Compound, Symmetry, System, Theory, Remark, Result
the gas-phase oxidative addition Rh(C2H4)2(acac) + HBr → RhH(C2H4)2(acac)Br, -, acac: acetylacetonate, ωB97X-D3(BJ), -, Hirshfeld charge of Rh in the first reactant 0.36 e; r(Br-H) for the reacting bond of reactant 2 1.42 angstrom; MBO of the reacting Br–H bond in reactant 2 0.99; Hirshfeld partial charge on the Br atom of the second reactant -0.10 e
"interstitial H in loosely packed, low-density amorphous InGaZnO4 (5.24 g/cm³)", -, 168-atom sample no. 1, HSE06 + transition-state theory with r2SCAN prefactors, "a learned potential made the glass; the activation energy is too high, to judge by measurements", "log10 of the diffusion pre-exponential factor D0 in cm²/s, charge state +1, 100 to 400 °C -1.6"
gas-phase dissociative electron attachment e⁻ + AsCl2(OiPr) → AsCl(OiPr)⁻ + Cl, -, -, PBE0-D3(BJ)//ωB97X-D3(BJ), not checked against measurements, 0 K thermochemical limit for the reaction 2.14 eV
a-In-Ga-O (cation ratio In:Ga = 3:1), -, "In atom (bonded to 6 O; 3.93 Å from the defect) at an O vacancy holding one H (charge -1; as H on metal; the missing O was bonded to 4 In; nearest metals In at 1.7 Å, In at 2.3 Å, In at 2.4 Å, In at 2.7 Å and In at 3.2 Å)", LAK on r2SCAN geometries, "such values missed their lab check, which had only other elements; a learned potential made the glass; it may ionize in a larger cell; metals trap two of the electrons, and in HSE06 such forms are almost never as stable as charge +1", C_Q (e²qQ/h) of ¹¹⁵In -134 MHz
Ga vacancy near the Al2SiO5/GaN(0001) interface, -, "4.1 Å into the GaN from interface 2, the N face, (000-1), of GaN against Al2SiO5, at a site bonded to 4 N", DFT-HSE06, one site in one model, "net spin moment, q = +1 4 μ_B; shortest N···N separation across the vacancy, charge state +1 3.49 angstrom; largest Hirshfeld atomic magnetic moment, on N, in charge state +1 0.70 μ_B"
amorphous Ga-Zn oxide (Ga:Zn = 5:1), -, "O atom (bonded to 2 Ga at 1.77 to 1.80 Å), defect-free, quenched sample 7", HSE06 on r2SCAN geometries, such values missed their lab check; a learned potential made the glass, C_Q(¹⁷O) -5.03 MHz
aqueous equilibrium [VO(C2HO4)(OH)(H2O)2]⁺ + C2H2O4 ⇌ [VO(C2HO4)(C2H2O4)(OH)(H2O)2]⁺, -, "ligand, in any protonation state: oxalate", PBE0-D3(BJ)/SMD//B3LYP-D4 with 12 explicit outer waters, "not checked against measurements, and ωB97M-V/SMD's mean absolute error on binding constants is 2.5 log units; a species often fell apart among outer waters", log_10 K (25 °C) -2.1
reaction Hf(cyclo[CCHCHCHCH])Cp(NH)* → Hf(cyclo[CCHCHCHCH])(NH)* + (Cp)* on Hf/N-terminated HfN(100), -, -, harmonic transition-state theory on r2SCAN+rVV10//rev-vdW-DF2, the same calculation in rev-vdW-DF2 missed its lab check on barriers, "log10 of the rate constant of the forward reaction in s⁻¹ at 200 °C 4.8; log10 of the rate constant of the forward reaction in s⁻¹ at 300 °C 6.1; log10 of the rate constant of the forward reaction in s⁻¹ at 400 °C 7.1; log10 kb (s⁻¹ per site, unit coverages) at 300 °C 9.9"
F-43m BAs containing 5.7×10²⁰ cm⁻³ of S_As defects (1.56% of As sites), -, "periodic array of neutral dopants, at the undoped r2SCAN lattice, no spin-orbit coupling", DFT-r2SCAN, not checked against measurements, penetration of the Fermi level into the rigid conduction band of the undoped host filled with as many electrons 0.199 eV; N(EF) of the undoped host with rigid bands filled to the same electron concentration 4.6e+21 per eV per cm³
(101) face of α-cristobalite (SiO2) bearing 4.9 single silanols (≡Si–OH) per square nanometre, -, "reaction O-SiMe2Cl* + NH3 → O-SiMe2(NH2)* + HCl (co-reactant's ligand exchange; following O-H* + SiMe2Cl2 → O-SiMe2Cl* + HCl; the grafted Si is bonded to one O of the surface), 1.63 nm² cell", RPBE//r2SCAN+rVV10, r2SCAN+rVV10 missed its lab check on barriers; a higher saddle may lie on the way, "E_act (adsorbed reactants → TS) 1.01 eV; ETS relative to the separated reactants 0.71 eV; Ea,rev from an intermediate 0.80 eV; overall barrier height including desorption, max(Ej − Ei) over all states i and later states j 1.01 eV"
rhombohedral LaAlO3, R-3c, "Ca on La's site next to interstitial H, charge 0", DFT-r2SCAN, "such values missed their lab check, which had only other elements", "initial-state Al 2p BE shift vs. pristine bulk (one atom, 2.7 Å from defect center) 0.23 eV; initial-state Al 2p BE shift vs. pristine bulk (one atom, 2.8 Å from defect center) 0.08 eV; initial-state La 3d BE shift vs. pristine bulk (one atom, 3.2 Å from defect center) -0.04 eV"
neutral Si–N hydrolysis of Si(OH)3-NHSiH3 (Si3N4 cluster model) in water, -, "no further explicit waters, etchant at 1 mol/L, direct path with no adduct", LC-ωPBE-D3(BJ)/SMD//B3LYP-D4, this method missed its lab check; the change with temperature is unreliable; ωB97M-V's Si-N barriers are far below those from measured etch rates, log10 of the pseudo-first-order Eyring rate constant per bond in s⁻¹ at 80 °C in pure water -7.3; log10 of the pseudo-first-order Eyring rate constant per bond in s⁻¹ at 160 °C in pure water -4.3
C, Fd-3m, "Zn on C's site, net spin 3 μB at charge +1 and 2 μB at charge 0", HSE06 + one-dimensional multiphonon theory, "the spin is unsure; other routes probably dominate; such values missed their lab check badly, and real capture can be far faster", "direct nonradiative multiphonon hole capture cross section at T = 300 K, initial charge state 0 1.1e-19 cm²; direct nonradiative multiphonon hole capture cross section at T = 150 K, initial charge state 0 9.2e-20 cm²; direct nonradiative multiphonon hole capture cross section at T = 450 K, initial charge state 0 2e-19 cm²; nonradiative hole capture coefficient at 300 K, direct multiphonon emission, for a centre initially in charge state 0 1.6e-12 cm³/s; thermal activation energy of σp near 300 K, hole capture by the defect in charge state 0 0.03 eV"
cubic indium monophosphide, "F-43m, No. 216", "point defect Ti_{In}, charge +1, atom: P with 1 Ti at 2.40 Å and 3 In at 2.61 Å, 2.4 Å from the defect", HSE06 ΔSCF on r2SCAN geometries, "such values missed their lab check, which had only other elements; one k-point can split like atoms by about 0.3 eV", ΔEB(P 2p) relative to the perfect crystal 0.25 eV
cubic yttrium sesquioxide, "Ia-3, No. 206", "point defect Sb_{Y}, charge -3, spin 1/2, on the Y site with 6 O at a mean 2.28 Å, about C2 symmetry, nucleus: Sb with 2 O at 2.15 to 2.16 Å, part of the defect and with the most spin", PBEsol on HSE06 geometries, this charge is never the stable one, N↑ − N↓ in the atom's Voronoi cell 0.469 electrons
OH⁻ cleavage TS of the Zn-Te bond of the ZnTe cluster model Zn(OH)(H2O)2-TeH in aqueous solution, -, "3 further explicit waters, etchant at 1 mol/L, hydrolysis; at this point: Zn-O forms and Zn-Te breaks", B3LYP-D4/C-PCM, -, internuclear distance of the scissile Zn–Te bond to the leaving group 3.492 angstrom; magnitude of the unstable-mode frequency 39 cm⁻¹; length of the forming Zn–O bond 2.173 angstrom; forming bond–leaving group bond angle 163 deg
lone scandium atom on a free-standing one-layer 1H-WSe2 membrane with a small pore of two neighbouring missing Se columns, -, -, rev-vdW-DF2 on r2SCAN+rVV10 geometries, not checked against measurements; leaving the opening costs more, through-plane migration barrier across the sheet from the landing site 1.13 eV; penetration barrier through the sheet from the most stable site 1.23 eV
silicon carbodiimide nitride, "Aea2, No. 41", point defect Co_{i}, DFT-HSE06, a lower state may be missing; less sure for a partly filled d or f shell; the host's gap may be too narrow; this method missed its lab check, double donor level (+1/+2) above Ev 1.74 eV; double donor level (+1/+2) below Ec 4.05 eV; donor level (0/+1) above Ev 3.63 eV; donor ionization energy (0/+1) 2.15 eV; acceptor ionization energy (-1/0) 3.87 eV; acceptor level (-1/0) below Ec 1.92 eV
"Sc_Zr in ZrSi2(021) (Si-terminated, site depth 4.6 Å)", -, axes c < a < b, rev-vdW-DF2, this method missed its lab check on pure metals, Sc-for-Zr substitution energy vs. solid scandium and zirconium 0.34 eV
C-doped cubic BN (F-43m) with 6.25% of the B sites substituted (5.3×10²¹ cm⁻³), -, "periodic array of neutral dopants, at the undoped r2SCAN lattice, site symmetry 3m, no spin-orbit coupling", HSE06 on r2SCAN geometries, not checked against measurements; the valence band edge is ill-defined, "computed ε̄_p(maj) − EV of the in-gap C p level, majority spin 3.61 eV; computed minimum energy of the majority-spin C p impurity band in the band gap, measured from the valence-band edge 3.43 eV; computed top of the spin-majority C p states within the gap relative to the valence band maximum 3.69 eV; electron occupancy of the spin-up (majority) C p level in the gap 100 %; share on C of the majority-spin C p level in the gap 46 %"
a-In-Ga-O (cation ratio In:Ga = 2:1), -, "O atom (bonded to 2 In and 1 Ga; to 3 In and 1 Ga without the defect; 2.30 Å from the defect) at an O vacancy (charge 0; the missing O was bonded to 4 In; nearest metals In at 1.8 Å, In at 2.1 Å, In at 2.3 Å, In at 2.7 Å and Ga at 3.7 Å)", DFT-r2SCAN, not checked against measurements; a learned potential made the glass; with the core hole its sign may differ, "initial-state O 1s core-level binding energy shift relative to the O average in the defect-free film 0.26 eV; ΔEB(O 1s, initial state) with respect to the same site in the defect-free cell 0.01 eV"
bulk BAs (F-43m) in which Zn substitutes for 6.25% of the B (N_Zn = 2.3×10²¹ cm⁻³), -, "periodic array of neutral dopants, at the undoped r2SCAN lattice, no spin-orbit coupling", DFT-r2SCAN, not checked against measurements, "VBM shift upon doping, with host-core alignment 0.385 eV; Bloch spectral weight of the VB edge 82 %; Zn share of the VB edge 7.5 %; shift of the conduction band minimum on doping, referenced to the host atomic cores 0.152 eV; unfolded weight at the conduction band edge Ec 94 %; projection of the CBM state onto Zn 3.5 %"
O_i in a-Ga-Zn-O (Ga:Zn = 2:1), -, "at a site where it rests at charge 0 as a peroxide ion, with O bonded to Ga at 1.95 Å, Zn at 2.03 Å, Ga at 2.03 Å, and O bonded to Ga at 1.99 Å, Zn at 2.22 Å", DFT-r2SCAN, "a learned potential made the glass; not checked against measurements, and a related check on crystals missed; a single hole may be bound too weakly; one site in one model; includes a lasting rearrangement of the glass; a lower form of another sort isn't counted; the holes would rather be in the valence band", double acceptor level (-2/-1) below Ec 1.95 eV; double acceptor level (-2/-1) above Ev -0.01 eV
bare rutile TiO2(110), -, "ordered monolayer of the sulfonic acid C18H38O3S (R-SO3H → RSO3* + H*, R = octadecyl, H* on a surface anion), 5.23 molecules per nm², 2 per cell", rev-vdW-DF2, "not checked against measurements; sensitive to the slab's thickness; not every molecule is bonded to the surface; protons moved, so the layer isn't quite the equation's product", monolayer formation energy per molecule from the uncoated substrate and the vapor (negative values favorable) -2.93 eV; area-normalized reaction energy with respect to the uncoated substrate and the vapor (negative values favorable) -15.3 eV/nm²
hafnium zirconate, "Pc, No. 7", "(Ga_{Hf}–v_{O}) defect complex, on the O site with 2 Hf + 1 Zr neighbours at a mean 2.11 Å, net spin 0 μB at charge +1 and 1 μB at charge 0, in a metastable form at charge +1", DFT-HSE06, one charge is never the lowest (negative U); such values missed their lab check, "E_rel (q = +1, from the q = 0 geometry) 1.46 eV; Huang–Rhys factor for lattice relaxation after the charge-state change 0 → +1, evaluated in charge state +1 46; effective phonon energy at charge +1, +1/0 configuration coordinate 28 meV; E_rel (q = 0, from the q = +1 geometry) 1.16 eV; Huang–Rhys factor for lattice relaxation after the charge-state change +1 → 0, evaluated in charge state 0 39; effective phonon energy at charge 0, +1/0 configuration coordinate 25 meV"
Zr_Al near the a-ZrO2/a-Al2O3 interface, -, "5.0 Å into the amorphous Al2O3 from interface 1, at a site bonded to 5 O", DFT-r2SCAN, one site in one model; shallow levels aren't counted, stable charge state q for any EF in the a-ZrO2 gap 1 e
baddeleyite-type hafnium(IV) oxide, -, "(Sn_{Hf}–Sn_{Hf}) defect complex, charge +1, spin 1/2, about C1 symmetry, nucleus: Sn with 6 O at 2.03 to 2.20 Å, part of the defect, 3.88 Å from the atom with the most spin", DD-PBE0 on HSE06 geometries, the isotropic part lacks core polarization, a_iso(¹¹⁹Sn) 18.0 MHz; anisotropic part (A∥ − a)/2 of the ¹¹⁹Sn hyperfine interaction 0.45 MHz
CH3CH2I* dissociation to CH2CH2I* and H* on Ru(0001) with 1.9 preadsorbed methylcyclopentadienyl groups per nm², -, 1.59 nm² cell, optB88-vdW//rev-vdW-DF2, the same calculation in rev-vdW-DF2 missed its lab check on clean surfaces' barriers; an adsorbed state may be short-lived; the saddle is mainly another motion than the bond's breaking; further bonds break past the saddle; the top lies below the separated reactants or products, "reverse barrier height, Eb,rev, from products at infinite separation on the surface -0.07 eV"
Rh, Fm-3m, "free-standing 1.21 nm thick (110) film, 9 atomic layers, with 9.8 N atoms/nm² adsorbed in an ordered layer on the top face, 300 K, current along [001]", PBEsol on rescaled r2SCAN geometries, not checked against measurements; functionals differ widely on its moments, ballistic electrical conductance per unit width with a rigid -0.2 eV shift of the Fermi level 17.6 G₀/nm; ballistic electrical conductance per unit width with a rigid -0.1 eV shift of the Fermi level 18.6 G₀/nm; ballistic electrical conductance per unit width with a rigid +0.1 eV shift of the Fermi level 15.4 G₀/nm; ballistic electrical conductance per unit width with a rigid +0.2 eV shift of the Fermi level 16.7 G₀/nm
WF6* + AlH3* → WF5* + AlH3F* on W(110), -, -, RPBE//rev-vdW-DF2, "this method puts whole depositions too far uphill; an adsorbed state has a lower form, perhaps behind a barrier", ΔE of reaction with adsorbates at infinite separation -2.58 eV
regular Ga-O bond near the interface of SiO2 on the polar faces of GaN, -, "0.0 Å into the GaN from interface 1, the Ga face, (0001), of GaN against SiO2, total charge 0, reaction: among the atoms of Ga-O + HF, a step that breaks Ga-O, Ga-F and O-H and forms Ga-F, Ga-O and O-H", DFT-HSE06, one path at one site in one model; not checked against measurements, initial-state energy relative to the isolated neutral site and gas-phase HF -0.88 eV; formation energy of the final state from the neutral site and gas-phase HF -1.52 eV
zirconium boride, "P6/mmm, No. 191", "mode I cleavage on (10-10), AlB2-type structure, cut between atomic planes 0.91 Å apart, with B outermost on one side and Zr on the other", PBEsol on rescaled r2SCAN geometries, not checked against measurements; may be of another magnetic state, "relaxed work of separation W_sep in the 1×1 surface cell (both surfaces combined) 8.43 J/m²; rigid W_sep (both faces together, unrelaxed) 9.44 J/m²; peak cohesive stress in unrelaxed cleavage, approximated by the stress at r2SCAN's peak-stress opening 56.8 GPa"